## ordered Si₀.₅Sn₀.₅ (space group P6₃mc)
DFT (LDA) results
formation energy per atom: 0.16 eV atom⁻¹

## ordered HgSe₀.₈Te₀.₂ (space group Imm2)
Stillinger-Weber (force field) results
volume: 29.2 A^3/atom

## intermetallic TiMoCo (space group Ima2), (100) in-plane biaxial strain of -1.2%
DFT-PBEsol results
d_max from Mo to its first coordination shell: 3.090 Å
εzz (z normal to the (100) plane): 1.019 %

## ordered PbHf₀.₅Ti₀.₅O₃ (space group R3m)
DFT-PBE results
volume: 13.6 A^3/atom